{"formula": "TiN(100), N→O substituted (1.4 nm⁻²), from the bare surface", "case": "recoil ejection of O from the surface, single trajectory, O bonded to 5 Ti atoms of the slab and 0.14 Å lower than the highest atom, given 8.929 eV of kinetic energy along the outward normal, 0.71 nm² supercell, T = 0 K", "xc": "r2SCAN molecular dynamics", "spin moment inside the atomic spheres of the oxygen at 55.32 fs [μB]": 1.13, "spin moment inside the atomic spheres of the oxygen at 71.9 fs [μB]": 1.20}
{"formula": "initially clean Cu(111) with 6.1 O atoms added per nm²", "case": "recoil ejection of O from the surface, single trajectory, topmost O bonded to 3 Cu atoms of the slab and given 4.79 eV of kinetic energy along the outward normal, 0.66 nm² supercell, T = 0 K", "xc": "r2SCAN molecular dynamics", "spin moment inside the atomic spheres of the oxygen at 7.44 fs [μB]": 0.00, "spin moment inside the atomic spheres of the oxygen at 17.3 fs [μB]": 0.95, "spin moment inside the atomic spheres of the oxygen at 31.3 fs [μB]": 1.25, "spin moment inside the atomic spheres of the oxygen at 49.21 fs [μB]": 1.41, "spin moment inside the atomic spheres of the oxygen at 76.21 fs [μB]": 1.48}
{"formula": "fluorinated Al2O3(0001) (α phase) with bridging F at 15.3 per nm²", "case": "recoil ejection of O from the surface, one trajectory, O atom with 4 O-Al bonds to the surface, 2.07 Å down from the highest atom, given 20.51 eV at 25° from the outward surface normal, random unshadowed azimuth, cell area 1.37 nm², T = 0 K", "xc": "r2SCAN molecular dynamics", "spin moment inside the atomic spheres of the oxygen at 67.84 fs [μB]": 1.30, "spin moment inside the atomic spheres of the oxygen at 85.84 fs [μB]": 1.55, "spin moment inside the atomic spheres of the oxygen at 103.58 fs [μB]": 1.56}